Simulation summary

tetragonal W2Ir9Pt (P4/mmm) by r²SCAN => average W Bader charge 1.38 e, average Ir Bader charge -0.28 e, average Pt Bader charge -0.21 e
monoclinic MgCrSi2O6 (C2/c) by r2SCAN+U => average Mg Bader charge 1.78 e, average Cr Bader charge 1.52 e, average Si Bader charge 3.32 e, average O Bader charge -1.65 e
trigonal Ba2Ag12Sb7 (P-3) by r²SCAN => average Ba Bader charge 1.33 e, average Ag Bader charge -0.07 e, average Sb Bader charge -0.26 e
orthorhombic SrAl3CmO7 (Cmm2) by r²SCAN => average Sr Bader charge 1.65 e, average Al Bader charge 2.55 e, average Bader charge of Cm 2.19 e, average O Bader charge -1.64 e
SrCaGa4 (Immm) by r²SCAN => average Sr Bader charge 1.37 e, average Ca Bader charge 1.42 e, average Ga Bader charge -0.70 e
orthorhombic Ba3Zn2Sn3 (Cmcm) by r²SCAN => average Ba Bader charge 1.22 e, average Zn Bader charge -0.30 e, average Sn Bader charge -1.03 e
Ag5SbSe5 (C2/m) by r²SCAN => average Ag Bader charge 0.37 e, average Sb Bader charge 1.07 e, average Se Bader charge -0.58 e
tetragonal Y2ScAuO (P4/mmm) by r²SCAN => average Y Bader charge 1.57 e, average Sc Bader charge 1.37 e, average Au Bader charge -2.92 e, average O Bader charge -1.60 e
monoclinic CaMg5S6 (C2/m) by r²SCAN => average Ca Bader charge 1.49 e, average Mg Bader charge 1.71 e, average S Bader charge -1.67 e
orthorhombic Sr3Pt4Ga4 (Immm) by r²SCAN => average Sr Bader charge 1.42 e, average Pt Bader charge -1.38 e, average Ga Bader charge 0.32 e
cubic double perovskite Sr2CrReO6 by r2SCAN+U => average Sr Bader charge 1.63 e, average Cr Bader charge 1.90 e, average Re Bader charge 2.53 e, average O Bader charge -1.28 e
cubic Cs2NaYbI6 (Fm-3m) by r2SCAN+rVV10 => average Cs Bader charge 0.86 e, average Na Bader charge 0.86 e, average Yb Bader charge 1.78 e, average I Bader charge -0.73 e